{"compound": "RhNi₃Ag₄", "space_group": "R3m", "method": "r2SCAN", "remark": "doubtful", "average volume per atom [Å^3/atom]": 14.4}